Calculated properties

amorphous SiO2 with 4.1 OH per nm², band of the Si-O stretch of OH bonded to Si (mixed with the bend of OH bonded to Si; motion of the slab's own bonds; the higher in wavenumber of 2 such; one mode per cell) at the reacting site after the step O-H* + Si(nPr)Cl3 → O-Si(nPr)Cl2* + HCl, 1.5 nm² cell / r2SCAN+rVV10 (remark: such values missed their lab check in r2SCAN+rVV10; one small patch, and a learned potential made the glass; the product may have lower forms) / vibrational frequency in the harmonic approximation: 960 cm⁻¹